Formula  Space group  Theory  Single-crystal elastic constant C11 [GPa]  Single-crystal elastic constant C12 [GPa]  Single-crystal elastic constant C13 [GPa]  Single-crystal elastic constant C33 [GPa]  Single-crystal elastic constant C44 [GPa]  Single-crystal elastic constant C14 [GPa]
Tb7FeI12  R-3  r2SCAN+rVV10  43.3  12.6  11.4  40.0  13.7  2.7